First-principles data

* a-Si3N4 slab terminated by NH2 (4.3 nm⁻²) and NH (4.3 nm⁻²), tetrakis(dimethylamido)titanium adsorbed on a full inhibitor layer of acetic acid (bound by AcOH + NH2* → C2H3O2* + NH3; 4.3 per nm²), 1.16 nm² supercell: r²SCAN+rVV10 (remark: one patch of a glass that a learned potential made; the slab has a lower form) shortest distance from the molecule's N to an inhibitor's H 2.49 Å, height of the precursor's Ti above the undisturbed layer's top heavy atom 2.0 Å, net Bader charge of the adsorbed molecule 0.04 e
* clean (111) surface of copper, tetrakis(dimethylamido)hafnium adsorbed on a full inhibitor layer of butylphosphonic acid (bound by BuPO3H2 → PC4H10O3* + ½ H2; 5.4 per nm²), 1.48 nm² supercell: r²SCAN+rVV10 shortest distance from the molecule's N to an inhibitor's H 2.57 Å, height of the precursor's Hf above the undisturbed layer's top heavy atom 4.0 Å, net Bader charge of the adsorbed molecule 0.01 e